{"compound": "BeNa2SiO4", "space_group": "Pca2_1", "method": "r²SCAN", "magnetization M [μ_B/atom]": 0.00}
{"compound": "BiLaSe", "space_group": "P4/nmm", "method": "r²SCAN", "magnetization M [μ_B/atom]": 0.00}
{"compound": "SnInSb", "space_group": "P3m1", "method": "r2SCAN+rVV10", "magnetization M [μ_B/atom]": 0.00}
{"compound": "Pd2Co13", "space_group": "P-1", "method": "r²SCAN", "magnetization M [μ_B/atom]": 1.74}
{"compound": "GeNbTe6", "space_group": "P-1", "method": "r2SCAN+rVV10", "magnetization M [μ_B/atom]": 0.00}
{"compound": "ThB12 (thorium dodecaboride)", "space_group": "Fm-3m", "method": "r2SCAN+rVV10", "magnetization M [μ_B/atom]": 0.00}
{"compound": "Ba2Bi2O5", "space_group": "P21/c", "method": "r²SCAN", "magnetization M [μ_B/atom]": 0.00}
{"compound": "LaCuOTe", "space_group": "P4/nmm", "method": "r2SCAN+rVV10", "magnetization M [μ_B/atom]": 0.00}
{"compound": "Pr2SiN3", "space_group": "Cmce", "method": "r²SCAN", "remark": "4f moments left out", "magnetization M [μ_B/atom]": 0.00}
{"compound": "Ga17PdNb36C18", "space_group": "P-6m2", "method": "r²SCAN", "magnetization M [μ_B/atom]": 0.00}
{"compound": "Al27P26N", "space_group": "F-43m", "method": "B3LYP", "magnetization M [μ_B/atom]": 0.00}
{"compound": "GaHf2C", "space_group": "P6_3/mmc", "method": "GGA-PBEsol", "magnetization M [μ_B/atom]": 0.00}
{"compound": "Ga2AuBaGe", "space_group": "I4mm", "method": "r²SCAN", "magnetization M [μ_B/atom]": 0.00}
{"compound": "ScLiTe2", "space_group": "P-3m1", "method": "r2SCAN+rVV10", "magnetization M [μ_B/atom]": 0.00}
{"compound": "delafossite-type CuNdO2", "method": "r²SCAN", "remark": "4f moments left out", "magnetization M [μ_B/atom]": 0.00}
{"compound": "Hf8C2N3", "space_group": "C2/m", "method": "r²SCAN", "magnetization M [μ_B/atom]": 0.00}